{"formula": "SrSc2HfO6", "sg": "R3", "xc": "HSE06", "cell volume per atom [Å3/atom]": 12.9}
{"formula": "RhPd", "sg": "P-3m1", "xc": "r2SCAN", "cell volume per atom [Å3/atom]": 14.4}